DFT results

non-crystalline InGaZnO4, O atom (bonded to 1 Ga and 2 Zn at 1.79 to 1.94 Å), pristine, quenched model 8 by r2SCAN with semicore states (remark: such values missed their lab check; a learned potential made the glass; the sign means little, as η is near 1) => ¹⁷O quadrupolar coupling constant C_Q -3.00 MHz